TaNbMoNi [F-43m], on the lattice of TaNbMoRh
functional: PBEsol+SOC
net magnetization: 0.00 Bohr magnetons per atom

YMn2Cu [R3m]
functional: PBEsol
calculated E_gap: 0.00 eV